Computed values

According to r²SCAN+rVV10 + harmonic transition-state theory on rescaled r²SCAN geometries and vibrations, I diffusing interstitially in Pt (Fm-3m, cubic) (the diffusing iodine pushes a host platinum atom off its site and takes its place along the way) (remark: not checked against measurements; run without spin, though r2SCAN would give the crystal moments; the small cell strains the interstitial, raising its energy; the small cell strains the saddle, raising its energy; one saddle of the network is mostly a move of host atoms, with an assumed prefactor; most of the impurity would be trapped at vacancies, so a measured diffusivity would be lower) has a log10 of the diffusivity in m²/s (100 °C) of -13.2, a log10 of the diffusivity in m²/s (400 °C) of -10.1, a log10 of the diffusivity in m²/s (800 °C) of -8.7, an activation energy of diffusion (Arrhenius slope at 400 °C) of 0.51 eV and a log10 of the diffusion prefactor D0 in m²/s (400 °C) of -6.2.